Simulation summary

| Formula | Symmetry | System | Functional | Result |
|---|---|---|---|---|
| ZrSnS2Te2 | Cm, monoclinic | - | HISS+SOC | theoretical E_gap 0.00 eV |
| Ta3Ti3Ge2 | R-3 | 2 + 2 superlattice | PBEsol | V/N 16.1 Å³/atom |
| CaMnO2 | Pmmn, orthorhombic | superlattice, 2/2 stacking | r2SCAN | crystal density 4.273 g/cc; mean nearest-neighbour (NN) spacing 2.246 Å; a 3.253 Å; cell parameter along the b axis 4.692 Å; lattice parameter c 6.468 Å; mean Ca–neighbor distance (6 nearest neighbors) 2.357 Å |
| ZrHfO4 | I41/a | - | PBEsol | V/N 10.9 Å³/atom |